DFT results

Q: What does PBEsol give for Pd2Pt in P-3m1?
A: The lowest optical-branch frequency at the BZ center (negative for an imaginary mode) is 80.42 cm^-1.

Q: What does PBEsol give for AgAlF6In2 in Fm-3m?
A: The lowest optical-branch frequency at the BZ center (negative for an imaginary mode) is -61.98 cm^-1, the ⟨ε∞⟩ is 3.721, the directionally averaged long-wavelength refractive index is 1.929 and the birefringence Δn (ne − no) is 0.000.

Q: What does HSE06 give for BrF2Rb in R-3m ((0001) in-plane biaxial strain of -2.25%, no out-of-plane cell relaxation)?
A: The lowest optical-branch frequency at the BZ center (negative for an imaginary mode) is 74.90 cm^-1.

Q: What does HSE06 give for CaPbSO6 in P312?
A: The lowest optical-branch frequency at the BZ center (negative for an imaginary mode) is 80.69 cm^-1.

Q: What does PBEsol give for BInSb2 in P-4m2?
A: The lowest optical-branch frequency at the BZ center (negative for an imaginary mode) is 21.23 cm^-1.

Q: What does PET-MAD-S 1.6 (machine-learned potential) give for ordered Cs0.5Rb0.5CaAs in P4mm?
A: The lowest optical-branch frequency at the BZ center (negative for an imaginary mode) is 48.43 cm^-1, the isotropic average of the lattice thermal conductivity tensor at room temperature is 1.402 W m-1 K-1, the in-plane (⊥ c) lattice thermal conductivity at room temperature is 1.788 W m-1 K-1, the c-axis κ_lat at room temperature is 0.630 W m-1 K-1 and the average κL at room temperature (isotopically pure) is 1.418 W m-1 K-1.

Q: What does optB88-vdW give for AgAl2Zr in P4/mmm?
A: The lowest optical-branch frequency at the BZ center (negative for an imaginary mode) is 96.71 cm^-1.

Q: What does PBEsol give for ordered Zn2NBr0.5I0.5 in R-3m?
A: The lowest optical-branch frequency at the BZ center (negative for an imaginary mode) is 26.77 cm^-1.

Task: estimate the rVV10 result for S2Se2Te2Zr3 in P3m1.
Answer: lowest optical-branch frequency at the BZ center (negative for an imaginary mode) 19.02 cm^-1

Q: What does PBEsol give for Ba2Br5 in Ibam?
A: The lowest optical-branch frequency at the BZ center (negative for an imaginary mode) is 41.60 cm^-1.

Task: estimate the PBEsol result for S2Sc2Te in P-3m1.
Answer: lowest optical-branch frequency at the BZ center (negative for an imaginary mode) 84.50 cm^-1

Q: What does PBEsol give for Na2SnGeCl6 in R3?
A: The lowest optical-branch frequency at the BZ center (negative for an imaginary mode) is 46.92 cm^-1, the ⟨ε∞⟩ is 3.605, the directionally averaged long-wavelength refractive index is 1.899 and the birefringence Δn (ne − no) is -0.001.

Task: estimate the r2SCAN result for Au3Ru in Pm-3m (at the lattice parameters of RuPt3).
Answer: lowest optical-branch frequency at the BZ center (negative for an imaginary mode) 116.7 cm^-1, e-ph coupling constant 0.343 and electron mean free path at room temperature 5.263 nm

Task: estimate the PBEsol result for Al2HfMgO6 in R3.
Answer: lowest optical-branch frequency at the BZ center (negative for an imaginary mode) 195.8 cm^-1, ⟨ε∞⟩ 3.808, directionally averaged long-wavelength refractive index 1.951 and birefringence Δn (ne − no) -0.050

Q: What does r2SCAN give for LaMoO6Ra2 in Fm-3m (under biaxial strain of -1% in the (001) plane)?
A: The lowest optical-branch frequency at the BZ center (negative for an imaginary mode) is -43.78 cm^-1.

Task: estimate the rVV10 result for CdF4In2 in I4/mmm (under biaxial strain of +2.4% in the (001) plane).
Answer: lowest optical-branch frequency at the BZ center (negative for an imaginary mode) 51.17 cm^-1

Task: estimate the PET-OMAD-S (machine-learned potential) result for Lu2ZnSb in Amm2.
Answer: lowest optical-branch frequency at the BZ center (negative for an imaginary mode) 56.04 cm^-1

Task: estimate the rev-vdW-DF2 result for Hf3Sb in Pm-3m.
Answer: lowest optical-branch frequency at the BZ center (negative for an imaginary mode) 123.4 cm^-1

Task: estimate the PET-OMat-S (machine-learned potential) result for Ti7Mo in P4/mmm.
Answer: lowest optical-branch frequency at the BZ center (negative for an imaginary mode) -90.01 cm^-1

Task: estimate the PBEsol result for MgCu2SbS4 in I-42m.
Answer: lowest optical-branch frequency at the BZ center (negative for an imaginary mode) 64.58 cm^-1

Q: What does r2SCAN give for AgAuPtTi in I-4m2?
A: The lowest optical-branch frequency at the BZ center (negative for an imaginary mode) is 88.64 cm^-1.

Q: What does PBEsol give for Cd3Hg2Te5 in R3m?
A: The lowest optical-branch frequency at the BZ center (negative for an imaginary mode) is 17.02 cm^-1.

Task: estimate the PBEsol result for AlBLi2Se4 in I-4.
Answer: lowest optical-branch frequency at the BZ center (negative for an imaginary mode) 75.50 cm^-1, ⟨ε∞⟩ 5.702, directionally averaged long-wavelength refractive index 2.388 and birefringence Δn (ne − no) 0.052

Task: estimate the PBEsol result for AgIn3Sb2Te2 in P-4m2.
Answer: lowest optical-branch frequency at the BZ center (negative for an imaginary mode) 28.55 cm^-1